Simulation summary

Compound; System; Method; Remark; Mean E_ads per F from HF(g) with release of ½ H2(g), negative for exothermic adsorption [eV]
Al/Ni-terminated NiAl(110) surface covered by a layer of F atoms; F at a coverage of 5.7 × 10¹⁸ atoms m⁻²; rev-vdW-DF2; this method missed its lab check on pure metals; -1.11
a layer of atomic F on the Al-terminated RuAl(100) surface; 9.8 F atoms/nm²; BEEF-vdW on rescaled rev-vdW-DF2 geometries; the same calculation in rev-vdW-DF2 missed its lab check on pure metals; -1.72
W(110) surface bearing a layer of atomic F; F at a coverage of 10.5 × 10¹⁸ atoms m⁻²; RPBE on rescaled rev-vdW-DF2 geometries; the same calculation in rev-vdW-DF2 missed its lab check on pure metals; -0.91